Calculations on Si: silicon with 1 Pd and 2 H added, and 1 Si removed, in charge state −1, structure e3d7f9 with r2SCAN yield an energy relative to the starting structure of -2.39 eV.